Computed values

Calculations on CdSiBr6 (R-3, rhombohedral) with r2SCAN+D3(BJ)-ATM yield a ΔEf of -0.92 eV/atom. With r2SCAN meta-GGA, we obtain for Sr3Zn3BiAs2H3 (R3, rhombohedral) a ΔEf of -0.77 eV/atom. With r2SCAN+SOC, we obtain for SnSi4Ge2C (Cm, monoclinic) a ΔEf of 0.26 eV/atom. With r2SCAN+D4, we obtain for ordered AlP0.875As0.125 (R3m, rhombohedral) (remark: doubtful: it includes the strain energy of another functional's geometry) a ΔEf of -0.72 eV/atom.